First-principles data

r2SCAN+rVV10 run on elpasolite-type F6FeK2Li in Fm-3m, neutral Li_Fe, 40-atom cell, from the pure elements finished: formation energy = 4.47 eV
r²SCAN run on PbSe5Sr4 in I4/m, neutral Pb_Sr, 30-atom cell, from the pure elements finished: formation energy = 3.44 eV
DFT-LDA run on AlSn2Y in P4/mmm, neutral H_i, 32-atom cell, from the pure elements (remark: doubtful) finished: formation energy = 0.65 eV
r²SCAN run on BaIn8Mg4 in C2/m, neutral H_i, 26-atom cell, from the pure elements finished: formation energy = 0.27 eV
GGA-PBEsol run on AuCa3Ge2Sn3 in P31m, neutral V_Ge, 27-atom cell, from the pure elements finished: formation energy = 0.69 eV
optB88-vdW run on Cl6Cs2Zr in Fm-3m, neutral Zr_i, 36-atom cell, from the pure elements (remark: doubtful: it includes the strain energy of another functional's geometry) finished: formation energy = 2.20 eV
BEEF-vdW run on Ba6PdAu2Ag in R3, neutral Au vacancy (next to 6 Ba and 1 Pd), 30-atom cell, from the pure elements (remark: doubtful: it includes the strain energy of another functional's geometry) finished: formation energy = 1.51 eV
GGA-PBEsol run on MgPd2As in Pnma, neutral Mg vacancy, 32-atom cell, from the pure elements finished: formation energy = 2.27 eV
GGA-PBEsol run on Ga4IrRu2Sr in R-3m, neutral V_Ga (4-fold site), 32-atom cell, from the pure elements finished: formation energy = 2.32 eV
r²SCAN run on 6H-SZn in P63mc, neutral V_S (site 2 of 3), 36-atom cell, Zn-rich finished: formation energy = 2.08 eV
r2SCAN+SOC run on Rh2SnTi in I4/mmm, neutral V_Sn, 32-atom cell, from the pure elements finished: formation energy = 2.38 eV
r²SCAN run on CuPtSrZn in R3m, neutral Sr_i, 32-atom cell, from the pure elements finished: formation energy = 1.97 eV
MACE-MPA-0 (machine-learned potential) run on CaFeNiSi2 in I-4m2, neutral V_Si, 45-atom cell, from the pure elements finished: formation energy = 2.98 eV
HSE run on Al2Au4MgSc in R-3m, neutral Al_Au (next to 4 Al, 6 Au, 3 Mg and 1 Sc), 32-atom cell, from the pure elements (remark: doubtful: it includes the strain energy of another functional's geometry) finished: formation energy = 0.81 eV
r2SCAN+D3(BJ) run on Hf5Se7Te3 in Cm, neutral Te vacancy (site 1 of 3), 30-atom cell, from the pure elements finished: formation energy = 3.33 eV
WC run on Rh3SiZr2 in R-3m, neutral Si_Rh, 24-atom cell, from the pure elements (remark: doubtful: it includes the strain energy of another functional's geometry) finished: formation energy = 0.42 eV
r²SCAN run on NiPd2Sc3Sn3 in P-62m, neutral Sn_Pd, 27-atom cell, from the pure elements finished: formation energy = 2.30 eV
PET-OMat-S (machine-learned potential) run on Ga3In4P7 in Cm, neutral V_In (site 1 of 4), 42-atom cell, from the pure elements finished: formation energy = 3.60 eV
r²SCAN run on ordered Ta0.5Nb0.5WCo4 in P3m1, neutral V_W (next to 12 Co, 1 Nb and 3 Ta), 36-atom cell, from the pure elements (remark: doubtful: the cells may be in different spin or electronic states, so their differences needn't come from the stated change) finished: formation energy = -1.41 eV
r²SCAN run on Ag3CuLa2Sn4 in P-4m2, neutral Cu_Ag (5-fold site), 30-atom cell, from the pure elements finished: formation energy = -0.17 eV
GGA-PBEsol run on Ta3W4Mo2 in P-3m1, neutral Mo-on-Ta antisite (next to 1 Mo, 3 Ta and 4 W), 36-atom cell, from the pure elements finished: formation energy = -0.05 eV
r²SCAN run on Co4Fe3Pt in I4/mmm, neutral Fe_Co, 32-atom cell, from the pure elements finished: formation energy = 0.19 eV
SCAN run on AgF6Na2Tl in R3, neutral V_Tl, 40-atom cell, from the pure elements (remark: doubtful: it includes the strain energy of another functional's geometry) finished: formation energy = 3.51 eV
HSE run on Ge5Si7 in P2, neutral Ge vacancy (site 2 of 3), 48-atom cell, Ge-rich (remark: doubtful: it includes the strain energy of another functional's geometry) finished: formation energy = 4.04 eV
MACE-MPA-0 (machine-learned potential) run on Al4Ba2Ga3Ge in P-4m2, neutral V_Ga (4-fold site), 40-atom cell, from the pure elements finished: formation energy = 0.81 eV
DFT-LDA run on Cr4W in I4/m, neutral W_Cr, 25-atom cell, W-rich (remark: doubtful: it includes the strain energy of another functional's geometry) finished: formation energy = 0.07 eV
r2SCAN+SOC run on La2Pd3Zn6 in P31m, neutral Zn_i, 33-atom cell, from the pure elements (remark: doubtful: it includes the strain energy of another functional's geometry) finished: formation energy = 0.73 eV
r²SCAN run on CaIn9La2 in P4/mmm, neutral V_In (site 1 of 4), 24-atom cell, from the pure elements finished: formation energy = 0.92 eV
r2SCAN+SOC run on Au4CaGa3Sr2 in P-4m2, neutral V_Sr, 30-atom cell, from the pure elements (remark: doubtful: it includes the strain energy of another functional's geometry) finished: formation energy = 2.79 eV
HSE06+D3(BJ) run on HfS4Sn in P-3m1, neutral V_Hf, 36-atom cell, from the pure elements (remark: doubtful: it includes the strain energy of another functional's geometry) finished: formation energy = 7.86 eV
HSE run on As2FeO6Sr2 in C2/m, neutral V_O (3-fold site), 33-atom cell, from the pure elements (remark: doubtful: it includes the strain energy of another functional's geometry) finished: formation energy = 3.45 eV
OFR2 run on Ga5AlN6 in Pmm2, neutral Al vacancy, 48-atom cell, from the pure elements (remark: doubtful: it includes the strain energy of another functional's geometry) finished: formation energy = 8.88 eV